First-principles data

According to r²SCAN, LaLuAl2O6 in P21/c has a volumetric mass density of 5.976 g/cc, a mean distance to the closest neighbouring atom of 1.856 Å, a unit-cell edge length a of 9.242 Å, a lattice constant b of 5.253 Å, a lattice parameter c of 5.320 Å and a β angle of the conventional unit cell of 93.48 degrees.

According to GGA-PBE, SrSnO2 in R3m has a volumetric mass density of 5.115 g/cc, a mean distance to the closest neighbouring atom of 2.227 Å, a unit-cell edge length a of 4.068 Å, a lattice parameter c of 16.19 Å and a mean distance between the strontium site and the 4 closest atoms of 2.500 Å.

According to GGA-PBE, tetragonal ordered InSb₀.₆As₀.₄ in I-4m2, #119 has a volumetric mass density of 5.368 g/cc, a mean distance to the closest neighbouring atom of 2.774 Å, a unit-cell edge length a of 4.584 Å, a lattice parameter c of 32.07 Å and a mean distance between the antimony site and the 4 closest atoms of 2.846 Å.

At the GGA-PBE level, hexagonal Ta₂V₂CN₃ in P-6m2, #187 shows a volumetric mass density of 10.68 g/cc, a mean distance to the closest neighbouring atom of 2.132 Å, a unit-cell edge length a of 3.019 Å, a lattice parameter c of 10.21 Å and a mean distance between the vanadium site and the 6 closest atoms of 2.106 Å.

At the rVV10 level, rhombohedral ScB₂N₃ in R32, #155 shows a volumetric mass density of 2.718 g/cc, a mean distance to the closest neighbouring atom of 1.562 Å, a unit-cell edge length a of 4.610 Å, a lattice parameter c of 21.63 Å and a mean distance between the scandium site and the 3 closest atoms of 1.942 Å.

At the GGA-PBE level, monoclinic H₂InFeO₄ in Pm, #6 (remark: not the ground state) shows a volumetric mass density of 5.125 g/cc, a mean distance to the closest neighbouring atom of 1.431 Å, a unit-cell edge length a of 4.602 Å, a lattice constant b of 3.193 Å, a lattice parameter c of 5.219 Å and a β angle of the conventional unit cell of 90.09 degrees.

At the PBE+D3(BJ) level, hexagonal WNbS₄ in P-6m2, #187 shows a volumetric mass density of 6.231 g/cc, a mean distance to the closest neighbouring atom of 2.435 Å, a unit-cell edge length a of 3.223 Å, a lattice parameter c of 11.99 Å and a mean distance between the niobium site and the 6 closest atoms of 2.449 Å.

According to DFT-LDA, CoV2 in Fm-3m has a volumetric mass density of 6.688 g/cc, a mean distance to the closest neighbouring atom of 2.349 Å, a unit-cell edge length a of 5.426 Å and a mean distance between the vanadium site and the 4 closest atoms of 2.349 Å.

At the PBE+D3(BJ) level, cubic bismuth monotelluride in Fm-3m, #225 shows a volumetric mass density of 8.499 g/cc, a mean distance to the closest neighbouring atom of 3.204 Å, a unit-cell edge length a of 6.407 Å and a smallest separation between any bismuth atom and another atom of 3.204 Å. As measured, it has a = 6.47 Å (halite, 298 K). As measured, BiTe (tsumoite, P-3m1) has a density of 8.23 g/cm³ (calculated from X-ray cell).

At the PBE+D3(BJ) level, trigonal NbRe₃S₆Se₂ in P3m1, #156 shows a volumetric mass density of 7.790 g/cc, a mean distance to the closest neighbouring atom of 2.427 Å, a unit-cell edge length a of 3.229 Å, a lattice parameter c of 23.64 Å and a mean distance between the rhenium site and the 6 closest atoms of 2.441 Å.

According to GGA-PBEsol, cubic SiSb in Fm-3m, #225 has a volumetric mass density of 5.696 g/cc, a mean distance to the closest neighbouring atom of 2.795 Å, a unit-cell edge length a of 5.591 Å and a smallest separation between any silicon atom and another atom of 2.795 Å.

According to GGA-PBEsol, cubic NaLaFeTaO₆ in F-43m, #216 has a volumetric mass density of 6.819 g/cc.